ωB97X-D3(BJ) gives gaseous BiCl⁺ (doublet, cation of: bismuth monochloride) a r(Bi-Cl) of 2.313 Å.